crystal & symmetry & case & theory & remark & result \\
\hline
potassium silver chloride K$_{4}$AgCl$_{5}$ & I4, tetragonal & - & r2SCAN & - & conduction-band effective mass 0.51 m_0 \\
lanthanum bismuth sulfide La$_{2}$BiS & R$\bar{3}$m, rhombohedral & - & PBEsol & - & bulk modulus K 67 GPa \\
bismuth indium manganese oxide BiInMn$_{2}$O$_{6}$ & R3, rhombohedral & As at the Bi position, on 1 of 4 sublattice sites & HSE06 & - & calculated widest band gap in the vicinity of the Fermi level 1.640 eV; calculated electronic gap between occupied and empty levels 1.640 eV; total spin moment m$_{s}$ of the cell 32 Bohr magnetons; maximum atom-resolved spin moment 4.318 Bohr magnetons \\
BiSbOS$_{2}$ & P4/nmm, tetragonal & - & r2SCAN+D3(BJ) & - & formation energy per atom -0.8 eV atom⁻¹ \\
hafnium vanadium tungsten oxide HfV$_{2}$WO$_{10}$ & P4, tetragonal & neutral O vacancy defect (next to 1 V), 28-atom simulation cell, with respect to the elemental phases & mBEEF & doubtful: it includes the strain energy of another functional's geometry & formation energy E$_{f}$ 3.5 eV \\
Mo2TiWSe8 & Imm2 & neutral Se-site vacancy (site 4 of 4), 24-atom simulation cell & r2SCAN+rVV10 & - & DOS near E$_{F}$ (about ±0.4 eV) 0.198 states/eV per atom \\
intermetallic V$_{2}$CrCo & P4/mmm, tetragonal & - & PBEsol & - & a-axis lattice constant 2.874 Å; cell length c 5.664 Å \\
gallium aluminum arsenide GaAl$_{2}$As$_{3}$ & Cmc2$_{1}$, orthorhombic & (010) surface, 10.4-Å-thick slab & PBEsol+D3(BJ) & doubtful: it includes the strain energy of another functional's geometry & surface energy per unit area 1.0 J m-2 \\
indium gallium phosphide InGa$_{5}$P$_{6}$ & Pmm2, orthorhombic & neutral P vacancy defect (site 1 of 4), 24-atom simulation cell, with respect to the elemental phases & SevenNet-0 (machine-learned potential) & - & formation energy E$_{f}$ 2.5 eV \\
CdAlAsSe & R3m & (11-20) surface, 4.1 Å film & PBEsol+D3(BJ) & doubtful: it includes the strain energy of another functional's geometry & surface energy per unit area 0.7 J m-2 \\
intermetallic BaAg$_{2}$Al & R$\bar{3}$m, rhombohedral & (11$\bar{2}$0) surface, 11.4-Å-thick slab & HISS+SOC & - & calculated energy band gap 0.0 eV \\
HfSnS4 & P21/m & - & HSE06+D3 & - & a-axis lattice constant 8.728 Å; b-axis lattice constant 3.626 Å; cell length c 8.799 Å; density 5.077 g/cm3; average nearest-neighbour interatomic distance 2.526 Å; angle between the a and c axes of the conventional cell 92.25 degrees \\
indium aluminum nitride InAl$_{3}$N$_{4}$ & P2$_{1}$, monoclinic & - & HSE06 & - & calculated widest band gap in the vicinity of the Fermi level 3.808 eV; calculated electronic gap between occupied and empty levels 3.808 eV \\
NaBi$_{3}$O$_{4}$Br$_{2}$ & Amm2, orthorhombic & (110) surface, 7.8-Å-thick slab & r2SCAN+D4 & doubtful: it includes the strain energy of another functional's geometry & surface energy per unit area 0.7 J m-2 \\
W2N3 & P63/mmc & O substituting for N (3-fold site), 1 in 24 & HSE06 & doubtful: it includes the strain energy of another functional's geometry & energy of substitution -3.3 eV \\
Heusler TiCo2Al & Fm-3m & (110) surface, 4.1 Å film & r2SCAN & doubtful & workfunction 4.4 eV \\
intermetallic V$_{2}$CoPd & P4/mmm, tetragonal & Ag at the Pd position, on 1 of 8 sublattice sites & r2SCAN & - & DOS near E$_{F}$ (about ±0.4 eV) 0.985 states/eV per atom \\
TiVO4 & P21/m & - & HSE06 & - & calculated electronic gap between occupied and empty levels 2.732 eV; maximum atom-resolved spin moment 0.790 Bohr magnetons \\
scandium gallium silicide Sc$_{5}$Ga$_{2}$Si & Fmmm, orthorhombic & neutral Ga-on-Sc antisite (14-fold site), 32-atom simulation cell, with respect to the elemental phases & r2SCAN & - & formation energy E$_{f}$ 0.2 eV \\
intermetallic Cu$_{4}$In$_{3}$Bi & Pmm2, orthorhombic & - & MACE-MPA-0 (machine-learned potential) & - & Debye temperature derived from elastic moduli 175.4 K \\
palladium indium antimonide Pd$_{3}$In$_{2}$Sb & Cmcm, orthorhombic & (110) surface, 12.2-Å-thick slab & r2SCAN & - & surface energy per unit area 0.9 J m-2 \\
PtPd3Au2 & P4/mmm & (101) surface, 13.6 Å film & vdW-DF3-opt1 & - & workfunction 5.4 eV \\
GaAl$_{3}$P$_{3}$As & P3m1, trigonal & (11$\bar{2}$0) surface, 5.8-Å-thick slab & PBEsol & - & surface energy per unit area 0.9 J m-2 \\
BaLaNO & Pmc2$_{1}$, orthorhombic & P at the N position, doped with 25% phosphorus & evGW0@PBEsol & - & calculated widest band gap in the vicinity of the Fermi level 1.935 eV; calculated electronic gap between occupied and empty levels 1.935 eV \\
Li$_{2}$ZnSiS$_{4}$ & I$\bar{4}$, tetragonal & - & PET-OMat-S (machine-learned potential) & - & average volume per atom 20 Å3/atom \\
intermetallic ScFe$_{5}$Ga$_{7}$ & Imm2, orthorhombic & neutral Fe-on-Ga antisite (next to 5 Fe, 5 Ga and 2 Sc), 26-atom simulation cell, with respect to the elemental phases & PBEsol & doubtful: it relaxed to a cell whose proportions differ from the given one's by over 8% & formation energy E$_{f}$ 0.4 eV \\
yttrium cobalt germanide YCo$_{2}$Ge$_{2}$ & Cmme, orthorhombic & Pd at the Co position (5-fold site), on 1 of 12 sublattice sites & r2SCAN & - & a-axis lattice constant 5.684 Å; b-axis lattice constant 5.691 Å; cell length c 9.710 Å; average distance from the dopant site to its 5 nearest neighbors 2.501 Å; relative change in volume per atom 1.606 % \\
intermetallic AgCu & P2$_{1}$/m, monoclinic & (001) surface, 6.0-Å-thick slab & GAM & doubtful & workfunction 4.2 eV \\
plutonium oxide PuO & R$\bar{3}$m, rhombohedral & neutral Pu vacancy defect, 28-atom supercell & PBEsol & doubtful & DOS near E$_{F}$ (about ±0.4 eV) 1.975 states/eV per atom; near-E$_{F}$ spin polarization 3.87 % \\
intermetallic HfPt$_{7}$ & I4/mmm, tetragonal & (100) surface, 7.9-Å-thick slab & HSE06 & doubtful: it includes the strain energy of another functional's geometry & surface energy per unit area 2.1 J m-2 \\
intermetallic Ru$_{2}$NiCu & P4/mmm, tetragonal & Li at the Cu position, on 1 of 9 sublattice sites & PBEsol & - & energy of substitution 0.0 eV \\
La$_{2}$Se$_{3}$S & Imm2, orthorhombic & - & sX-LDA & - & calculated energy band gap 1.6 eV \\